Computed values

* HfSi3O8 (space group #156): GGA-PBEsol calculated lowest direct band-gap energy E_dir 4.612 eV
* cubic lead(II) titanate (space group #221), initial space group: Pm-3m: HSE calculated lowest direct band-gap energy E_dir 2.666 eV
* ordered Ba0.5Sr0.5O10 (space group #89), -2% axial strain in the [110] direction: PBE+D3(BJ) electronic density of states near the Fermi level (within about 0.4 eV) 0.583 states/eV per atom, elastic strain energy 0.750 meV/atom, uniaxial stress (+ tensile, − compressive) -0.714 GPa
* indium metal (space group #229), -1% axial strain in the [111] direction: MS2 electronic density of states near the Fermi level (within about 0.2 eV) 0.449 states/eV per atom, mean magnitude of the group velocity on the Fermi surface 15.77 10⁵ m/s, elastic strain energy 0.247 meV/atom, uniaxial stress (+ tensile, − compressive) -0.183 GPa
* RbCuCoF5 (space group Imma): PBE+U largest on-site spin moment 2.750 μB
* ordered PtGe0.125Si0.875 (space group #8), +0.5% (010) biaxial strain: GGA-PBE unit-cell edge length a 12.13 angstrom, unit-cell edge length b 7.252 angstrom, unit-cell edge length c 5.703 angstrom, mass per unit volume 12.12 g/cm^3, mean nearest-neighbour (NN) spacing 2.452 angstrom, shortest bond length from Ge to its first coordination sphere 2.534 angstrom
* ordered InSe0.5S0.5 (space group #187), under 1.5 GPa pressure: PBE+D3(BJ) calculated lowest direct band-gap energy E_dir 0.442 eV
* In4C2Sn (space group R3m), +4.5% biaxial strain in the (0001) plane: rev-vdW-DF2 (remark: doubtful) elastic strain energy 29.22 meV/atom
* Ag3Cu2NiSn2 (space group #38): r²SCAN electronic density of states near the Fermi level (within about 0.2 eV) 0.390 states/eV per atom
* ordered Ge0.5Sn0.5S0.5Se0.5 (space group #160): GGA-PBEsol bulk modulus K 49 GPa
* scandium monoarsenide (space group #225), in the unit cell of YAs: GGA-PBE electronic density of states near the Fermi level (within about 0.2 eV) 0.135 states/eV per atom, isotropic shear modulus μ (Hill approximation) 33.48 GPa, Young's modulus (Voigt–Reuss–Hill average) 77.60 GPa, elastic stiffness c11 74.13 GPa, elastic stiffness c12 19.83 GPa, elastic stiffness c44 38.51 GPa
* Zr12MnCoTe4 (space group #189): SevenNet-0 (machine-learned potential) (remark: without LO-TO splitting) top zone-centre optical mode 210 1/cm